First-principles data

Task: estimate the harmonic transition-state theory on rev-vdW-DF2 result for the decomposition of chemisorbed or physisorbed CH3N(CH)CH3 to surface-bound CH3N(CH)CH2 and H on Al/Ru-terminated RuAl(110) (remark: this method missed its lab check on barriers).
Answer: log10(kf/s⁻¹) at 200 °C 7.6, log10(kf/s⁻¹) at 300 °C 8.7, log10(kf/s⁻¹) at 400 °C 9.4 and 300 °C reverse rate constant per site at unit coverages, log10(k/s⁻¹) 6.2

Task: estimate the r²SCAN+rVV10 result for a bilayer of GaSe-type GaInSe2 (Se-In-Ga-Se from the bottom) on ZrSe2 in AbC AbbA stacking (sites lettered from the bottom, anions in capitals, strained to a common lattice) (remark: not checked against measurements).
Answer: d_int (distance between the layers' facing atomic planes) 3.123 Å, potential step ΔV (upper minus lower vacuum) 332.1 mV, wavenumber of the rigid-layer shear mode 14.3 cm-1, layer-breathing phonon frequency with the layers treated as rigid 27.1 cm-1 and areal density of electrons transferred from the bottom to the top layer -0.72 ×10¹² cm⁻²

Q: What does r²SCAN+rVV10//rev-vdW-DF2 give for dissociation of adsorbed SiH3Cl into SiH2Cl* and H* on the Co/Si-terminated (100) surface of CoSi at a Cp precoverage of 1.9 nm⁻² (1.56 nm² cell) (remark: the same calculation in rev-vdW-DF2 missed its lab check on clean surfaces' barriers; it may split as it lands; the slab's lower magnetic state isn't used)?
A: The activation energy (Ea) relative to the adsorbed reactant state is 0.53 eV.

Q: What does r²SCAN on HSE06 geometries give for a Zn dopant on a Ga site adjacent to a Be dopant on a Ga site (Zn_Ga–Be_Ga) in GaN (charge -1, spin 1/2, about C1 symmetry, nucleus: N with 1 Be at 1.81 Å, 2 Ga at 1.95 to 1.96 Å and 1 Zn at 2.30 Å, with the most spin)?
A: The quadrupolar coupling constant CQ for nitrogen-14 is 4.02 MHz and the site spin magnetisation (Voronoi-cell integration) is 0.593 electrons.

Q: What does r²SCAN ΔSCF on r²SCAN+rVV10 geometries give for a surface Si atom (bonded to 2 Si and Ge, and to O of the adsorbate; 0.7 Å below the adsorbate-free surface's top heavy atom) beside intact adsorbed HCOOH on (100)-oriented Si0.5Ge0.5 with a bare surface (tilted dimers, p(2×2) superstructure) (coverage 0.82 per nm²) (remark: one random arrangement of the alloy)?
A: The Si 2p3/2 binding energy (referenced to the vacuum level of the adsorbate-free surface, calibrated to one measured line) is 105.09 eV, the XPS chemical shift of Si 2p3/2 from the substrate component is 0.88 eV, the Si 2p3/2 initial-state shift vs. the substrate line is 0.66 eV and the final-state contribution to the Si 2p3/2 core-level shift relative to the substrate peak is 0.22 eV.

Task: estimate the r²SCAN result for an In atom (bonded to 6 O; 3.40 Å from the defect) at an O vacancy with two H 4.1 and 4.2 Å away (charge 0; as two H on metals; the missing O was bonded to 4 In; the metals nearest to the vacant site are In at 2.3 Å, In at 2.6 Å, In at 2.6 Å, In at 2.8 Å and Zn at 3.0 Å) in amorphous In-Zn-O with In:Zn = 1:2 (remark: such values missed their lab check, which had only other elements; a learned potential made the glass).
Answer: ¹¹⁵In quadrupolar coupling constant C_Q 287 MHz and EFG asymmetry parameter η 0.05

Q: What does r²SCAN + harmonic transition-state theory give for He interstitial migration in TiC [Fm-3m] (at rest He takes a site of C and pushes that atom out) (remark: not checked against measurements; most of the impurity would be trapped at vacancies, so a measured diffusivity would be lower; reaching this path from the most stable site may cost more)?
A: The base-10 logarithm of the diffusivity D (m²/s) at 100 °C is -23.2, the base-10 logarithm of the diffusivity D (m²/s) at 400 °C is -16.4, the base-10 logarithm of the diffusivity D (m²/s) at 800 °C is -13.3, the Arrhenius activation energy Ea of diffusion at 400 °C is 1.12 eV and the base-10 logarithm of the Arrhenius prefactor for diffusion in m²/s at 400 °C is -8.0.

Task: estimate the r²SCAN result for GaAlAs2 (P-4m2) with Te on 3.12% of the As sites (6.8×10²⁰ cm⁻³) (ordered alloy, periodic array of neutral dopants, at the undoped r2SCAN lattice, no spin-orbit coupling) (remark: the same calculation in HSE06 missed its lab check).
Answer: calculated electron-induced band gap change in the pristine host (jellium model, equal carrier density) -0.003 eV